Calculated properties

Crystal; Case; Functional; Remark; Saddle-point energy relative to the isolated reactants [eV]; Activation barrier from the adsorbed state [eV]; Change in transition-state energy due to the inhibitor (inhibited − uninhibited, most favorable site on each) [eV]
a-HfO₂ (F coverage: 6.7 nm⁻²); "reaction MoO2Cl2 → MoO2Cl* + Cl* at a full inhibitor layer of (dimethylamino)trimethylsilane (bound by SiMe3(NMe2) + F* → C2H6N* + SiC3H9F; 2.5 per nm²), 1.19 nm² cell"; HSE06-D3(BJ)//r²SCAN+rVV10; "not checked against measurements; from a constrained structure, not a true saddle; one patch of a glass that a learned potential made; the slab has a lower form"; -0.97; 0.41; 0.09